Simulation summary

With r2SCAN+rVV10, we obtain for an isolated slab with 6 metal-atom layers built from bulk ferroelectric Pca21 ZrO2 in the (010) orientation (c as the polar axis, 1 surface oxygen exchanged one-for-one for NH on each side per 27 Å² cell) (remark: not checked against measurements) a d_1,2 (cation layers numbered from the surface, mean of both surfaces) of 2.534 Å, a d_2,3 (cation layers numbered from the surface, mean of both surfaces) of 2.699 Å and a d_3,4 (cation layers numbered from the surface, mean of both surfaces) of 2.360 Å.

Calculations on Ge on Al's site in α-Al2O3 (R-3c) (charge 0, spin 1/2, about C3 symmetry, nucleus: Ge with 6 O at 1.97 to 2.12 Å, part of the defect and with the most spin) with r2SCAN on HSE06 geometries (remark: this charge is never the stable one; the isotropic part lacks core polarization) yield a ⁷³Ge isotropic HF parameter a of -1591 MHz and a ⁷³Ge dipolar hyperfine constant T (A∥ = a_iso + 2T) of -0.62 MHz.

Calculations on the step in which adsorbed CH3C(O)NCH2 and adsorbed O react to give adsorbed CH3C(O)NCH and adsorbed OH on Co(0001) with harmonic transition-state theory on RPBE//rev-vdW-DF2 yield a log10 of the forward rate constant in s⁻¹ at 200 °C, per site at unit coverages of 2.4, a log10 of the forward rate constant in s⁻¹ at 300 °C, per site at unit coverages of 4.3, a log10 of the forward rate constant in s⁻¹ at 400 °C, per site at unit coverages of 5.6 and a common logarithm of the rate constant of the back reaction in s⁻¹ per site, at 300 °C and unit coverages of 6.1.

Calculations on Br atom transfer from adsorbed SiBrCl2 to the Si-terminated C54-TiSi2(111) surface, leaving SiCl2* with optB88-vdW//rev-vdW-DF2 (remark: not checked against measurements) yield a surface reaction energy ΔE, each adsorbate in its own cell of 0.01 eV.

With ωB97M-V//ωB97X-D3(BJ), we obtain for the gas-phase silylation reaction TiI4 + SiH2Cl2 → Ti(SiHCl2)I3 + HI an Eckart-barrier tunneling enhancement factor at the highest saddle point at 100 °C of 1.1, an Eckart-barrier tunneling enhancement factor at the highest saddle point at 200 °C of 1.1, an Eckart-barrier tunneling enhancement factor at the highest saddle point at 300 °C of 1.1 and an Eckart-barrier tunneling enhancement factor at the highest saddle point at 400 °C of 1.

With LAK + a wind-force scattering model, we obtain for the jump of one solute Zr atom into a neighboring Rh vacancy in Rh (Fm-3m) (2.69 Å jump with fractional vector 0, 0.5, 0.5) (remark: the same calculation in r2SCAN missed its lab check; its sign is often wrong in transition metals) an electron-wind coefficient K = Z*_wind ρ for current along the jump (negative for a push along the electron flow) of 60 μΩ cm.

With r2SCAN-D4//ωB97X-D3(BJ), we obtain for the O-loss channel forming SiBr2⁻ in DEA to gaseous SiOBr2 (remark: not checked against measurements) a thermodynamic threshold (T = 0 K) of 4.01 eV.

With CCSD(T)//ωB97X-D3(BJ), we obtain for the gas-phase ion-pair formation e⁻ + AlCl(OMe) → Al(OMe)⁺ + Cl⁻ + e⁻ (remark: not checked against measurements) a thermodynamic threshold (T = 0 K) of 8.15 eV.

Calculations on the reaction [C4H10N]* + MoO2Cl2 → Cl* + [C4H10N]MoO2Cl* at a full inhibitor layer of butylamine (bound by BuNH2 → C4H10N* + ½ H2; 5.9 per nm²), less one molecule per cell, on bare Mo(110) (1.54 nm² cell) with r2SCAN+rVV10 (remark: not checked against measurements; other bonds change too) yield a reaction energy from the separated reactants to the adsorbed products of -4.59 eV and a ΔEr for non-interacting reactants going to non-interacting products of -0.23 eV.

Calculations on the gas-phase dissociative electron attachment e⁻ + SbH2(SiMe3) → SbH2⁻ + SiMe3 with ωB97M-V//ωB97X-D3(BJ) (remark: not checked against measurements) yield a thermodynamic threshold (T = 0 K) of 1.33 eV.

Calculations on the reaction WF6 → WF5* + F* (opening one of the surface's Si-O bonds) on a-SiO2 (4.1 OH/nm²) (lateral cell area: 1.45 nm²) with r2SCAN+rVV10 (remark: one patch of a glass that a learned potential made; the slab has a lower form) yield a W–O bond length of the newly formed bond in the product of 1.84 Å and a F–Si bond length of the newly formed bond in the product of 1.57 Å.

Calculations on the gas-phase dissociative ionization e⁻ + GeMe2(vinyl) → GeMe(vinyl) + CH3⁺ + 2 e⁻ with ωB97M-V//ωB97X-D3(BJ) (remark: not checked against measurements) yield a thermodynamic threshold (T = 0 K) of 11.68 eV.